First-principles data

Task: estimate the HSE06 result for the complex formed by a Zn-site vacancy and S on the O site (V<sub>Zn</sub>–S<sub>O</sub>) in zinc oxide (charge -1, spin 1/2, about Cs symmetry, nucleus: Zn with 4 O at 1.90 to 2.03 Å, 4.14 Å from the atom with the most spin, mean of 2 alike) (remark: this charge is never the stable one).
Answer: quadrupole coupling eQVzz/h of ⁶⁷Zn -15.2 MHz, field-gradient asymmetry η 0.73, net spin on the atom (in its Voronoi cell) 0.001 electrons, net s spin on the atom (in its PAW sphere) -0.001 electrons and net d spin on the atom (in its PAW sphere) 0.002 electrons